Calculated properties

formula & functional & remark & relative energy E$_{rel}$ (reference: Pm$\bar{3}$m structure) [meV atom⁻¹] \\
\hline
rhombohedral BaTiO$_3$ & rSCAN & doubtful: it includes the strain energy of another functional's geometry & -2.28 \\